Computed values

- CuAgMnSiS4 (I-4, tetragonal): PBEsol (remark: doubtful) electron band mass 3.10 m₀
- In7As4Sb3 (R3, rhombohedral), substitutional silicon on the arsenic site (site 2 of 2), 1 in 8: r2SCAN length of lattice vector a 11.75 Å, length of lattice vector c 10.94 Å, average nearest-neighbor distance at the 4-coordinate dopant site 2.585 Å, lattice volume change on a per-atom basis -0.400 %
- Mg2Au9 (C2/m), (001) surface, 12.4 Å film: PBEsol density of states within about 0.2 eV of the Fermi energy 0.310 states/eV per atom
- NiIn2Te4 (I-4, tetragonal), neutral antisite nickel on the indium sublattice (site 1 of 2), 35-atom cell: AM05 density of states within about 0.4 eV of the Fermi energy 0.754 states/eV per atom
- GaAl4PAs4 (P1, triclinic), substitutional antimony on the arsenic site (site 4 of 4), 1 in 12: PET-MAD-S 1.6 (machine-learned potential) substitutional energy 1.02 eV
- CaY2Au2CuIn3 (Amm2), (110) surface, 7.1 Å film: SOGGA (remark: doubtful: it includes the strain energy of another functional's geometry) surface formation energy 1.28 J/m^2
- Pd3Se2 (R32), neutral Se interstitial, 45-atom cell, Pd-rich: r2SCAN energy of formation 2.75 eV
- HfZrTi2Fe4Ir4Ga4 (I-42m, tetragonal): PET-OMat-S (machine-learned potential) Hill shear modulus 92.66 GPa, modulus of elasticity (Hill average) 239.9 GPa, maximum zone-centre vibrational frequency of the computational cell 302.6 1/cm, energy relative to the composition-weighted average of HfTiFe2Ir2Ga2 and ZrTiFe2Ir2Ga2 in their P-4m2 forms 0.117 meV/atom, Poisson's ratio (Hill) 0.295, longitudinal sound velocity vl (polycrystalline) 5.166 km s⁻¹
- NbPt5Cu2 (C2/m, monoclinic), neutral antisite niobium on the platinum sublattice (next to 4 Nb and 8 Pt), 32-atom cell, from the pure elements: BEEF-vdW (remark: doubtful: it includes the strain energy of another functional's geometry) energy of formation -0.20 eV
- CaPtAl, (100) surface slab, about 7 Å thick, with Sn for the outermost Al: HISS+SOC (remark: doubtful) vacuum work function 4.13 eV
- Ti3W4 (Fmm2, orthorhombic): PET-OMat-S (machine-learned potential) heat of formation 0.00 eV per atom
- Li3ClI2 (Imm2, orthorhombic), substitutional tellurium on the iodine site, 1 in 10: r2SCAN substitutional energy 2.41 eV